Simulation summary

H transfer to the surface (Si3H8* → SiH3SiHSiH3* + H*) on the Si-terminated NbSi2(10-12) slab with a preadsorbed Br layer of 6.5 atoms nm⁻² (supercell area of 1.53 nm²) was studied in harmonic transition-state theory on optB88-vdW//rev-vdW-DF2 (remark: the same calculation in rev-vdW-DF2 missed its lab check on clean surfaces' barriers; the surface itself rearranges; the layer rearranges into a higher form than its reference, and a lower one may exist; an adsorbed state may be short-lived; the barrier may be far too high, as the top wasn't joined to the reactant; getting through the layer probably has a higher barrier; no saddle, as the path falls straight to the products), where its log10 of the reverse rate constant in s⁻¹ at 300 °C, per site at unit coverages equals 4.0. the decomposition of surface-bound CH3CH2I to surface-bound CH3CHI and H on Rh(111) with 9.9 coadsorbed CO per nm² (supercell area of 1.01 nm²) was studied in harmonic transition-state theory on RPBE//rev-vdW-DF2 (remark: the layer rearranges into a higher form than its reference, and a lower one may exist; an adsorbed state may be short-lived), where its log10 of the reverse rate constant in s⁻¹ at 300 °C, per site at unit coverages equals 10.4. the dissociation of adsorbed SiH2Br2 into adsorbed SiH2Br and Br on Si/Ti-terminated C54 TiSi2(131) (a < b < c setting) was studied in harmonic transition-state theory on RPBE//rev-vdW-DF2 (remark: it probably has a faster way to split), where its log10 of the reverse rate constant in s⁻¹ at 300 °C, per site at unit coverages equals 1.4 and its log10 of the reactive sticking probability at 300 °C equals 0.0. the reaction HCOOH* → HCO* + OH* on Ru(0001) precovered with 2.9 tmm per nm² (1.02 nm² cell, tmm: trimethylenemethane) was studied in harmonic transition-state theory on r2SCAN+rVV10//rev-vdW-DF2 (remark: the same calculation in rev-vdW-DF2 missed its lab check on clean surfaces' barriers; an adsorbed state may be short-lived), where its log10 of the reverse rate constant in s⁻¹ at 300 °C, per site at unit coverages equals 8.2. Within harmonic transition-state theory on optB88-vdW//rev-vdW-DF2, the reaction HI* → H* + I* on Si-terminated tetragonal WSi2(112) precovered with 4.8 Cl per nm² (1.24 nm² cell) (remark: the same calculation in rev-vdW-DF2 missed its lab check on clean surfaces' barriers; the surface itself rearranges; the layer rearranges into a higher form than its reference, and a lower one may exist) is found to have a log10 of the reverse rate constant in s⁻¹ at 300 °C, per site at unit coverages of 1.8. Within harmonic transition-state theory on optB88-vdW//rev-vdW-DF2, the reaction Si2H6* → 2 SiH3* on Co/Si-terminated CoSi(100) precovered with 3.4 CH2CHCH2 per nm² (supercell area of 1.17 nm²) (remark: the same calculation in rev-vdW-DF2 missed its lab check on clean surfaces' barriers; the layer rearranges into a higher form than its reference, and a lower one may exist; only an estimate, as no saddle converged) is found to have a log10 of the reverse rate constant in s⁻¹ at 300 °C, per site at unit coverages of 4.5 and a log10 of the reactive sticking coefficient at 300 °C, neglecting site blocking by the layer of -1.1. Within harmonic transition-state theory on optB88-vdW//rev-vdW-DF2, the reaction CH3C(O)O* + O* → CH2C(O)O* + OH* on the Ir(100) surface (remark: the same calculation in rev-vdW-DF2 missed its lab check on barriers; the barrier may be too low, as DFT didn't follow the whole path) is found to have a log10 of the reverse rate constant in s⁻¹ at 300 °C, per site at unit coverages of 3.2. Within harmonic transition-state theory on RPBE//rev-vdW-DF2, dissociation of adsorbed Si2H6 into 2 adsorbed SiH3 on Mo(321) at a Br precoverage of 6.3 nm⁻² (supercell area of 1.11 nm²) (remark: the layer rearranges into a higher form than its reference, and a lower one may exist; the barrier may be far too high, as the path may not begin at the reactant's lowest pose; only an estimate, as no saddle converged) is found to have a log10 of the reverse rate constant in s⁻¹ at 300 °C, per site at unit coverages of -8.4.